Calculated properties

When C9H12N2O2S [No. 4] is calculated with r2SCAN+rVV10, the mean atomic volume is 9.1 Å3/atom. We ran DFT (r2SCAN) on TiTa14Nb [No. 65] and found that its mean atomic volume is 18.0 Å3/atom. When CaCu9Ge4 [No. 140] is calculated with DFT (r2SCAN), the mean atomic volume is 14.1 Å3/atom. We ran DFT (r2SCAN) on YZn3As3 [No. 40] and found that its mean atomic volume is 21.2 Å3/atom.